Computed values

When MgCu2-type SrAl2 [Fd-3m] is calculated with PBEsol, the B_0 is 52 GPa.
When ZrC [P6₃mc, No. 186] is calculated with PBEsol, the theoretical density is 5.863 g/cc, the mean nearest-neighbor separation is 2.182 Å, the cell parameter a is 3.780 Å, the lattice parameter c is 9.451 Å and the average of the 4 shortest interatomic distances from the Zr site is 2.241 Å. Experimentally, ZrC (Fm-3m) has a density of 6.44 g/cm³.